| compound | system | functional | remark | (+2/+1) charge transition level above the VBM of monolayer WSe2 [eV] |
|---|---|---|---|---|
| an O vacancy near the interface of amorphous Al2O3 on monolayer WSe2 | 2.1 Å into the amorphous Al2O3 from interface 1, at a site bonded to 3 Al | r2SCAN+rVV10 | one site in one model; one charge is only metastable; not converged with the cell's size; a lower structure may be missing; the same calculation in HSE06 missed its lab check | 1.72 |